Simulation summary

When MgB2GeO6 (R-3, no. 148) (shear strain of +1.5% between the [1-100] and [0001] directions) is calculated with LDA, the electron effective mass is 1.24 m_e.